{"formula": "Ga4PdCo3", "sg": "Pmmm, orthorhombic", "xc": "r2SCAN", "density of states at the Fermi energy [per eV per atom]": 0.28}
{"formula": "Si3As4", "sg": "P-43m, cubic", "xc": "r2SCAN shifted to the HSE06 gap", "α_direct at λ = 589 nm [per μm]": 12, "ideal solar cell efficiency for a 0.5 μm thick absorber with direct absorption only [%]": 22.5}
{"formula": "Zn2Ir", "sg": "P4/mmm, tetragonal", "xc": "r2SCAN", "L*": 80, "redness (a*)": 1, "yellowness (b*)": 17, "C* value in CIELAB color space": 17}
{"formula": "RhBa2As", "sg": "P2_1/m, monoclinic", "xc": "r2SCAN+rVV10", "mean atomic volume [Å3/atom]": 29.6}
{"formula": "AcCe2Rb3S6", "sg": "C2/m, monoclinic", "xc": "r2SCAN+rVV10", "electric field gradient (EFG) V_zz at actinium nuclei [×10²¹ V/m²]": 18.3, "η of the EFG at Ac": 0.00}
{"formula": "Al3Pd4", "sg": "R-3, rhombohedral", "xc": "r2SCAN", "real part of the relative permittivity at 633 nm": -8.8, "imaginary relative permittivity (2nk) at 633 nm": 6.8}
{"formula": "Ca5Te3O14", "sg": "Cmce, orthorhombic", "xc": "r2SCAN", "modulus of elasticity in shear [GPa]": 76.0, "tensile modulus [GPa]": 190, "Poisson's coefficient ν": 0.25, "density ρ [g/cm³]": 4.71, "bulk modulus of elasticity [GPa]": 128, "A_U": 0.07}
{"formula": "Sn2Ba2S5", "sg": "C2/m, monoclinic", "xc": "r2SCAN+rVV10", "orbital-resolved DOS at E_F for Ba 5d (eV⁻¹ per Ba atom)": 0.014, "orbital-resolved DOS at E_F for Sn 5s (eV⁻¹ per Sn atom)": 0.065, "orbital-resolved DOS at E_F for Sn 5p (eV⁻¹ per Sn atom)": 0.023, "orbital-resolved DOS at E_F for S 3p (eV⁻¹ per S atom)": 0.036}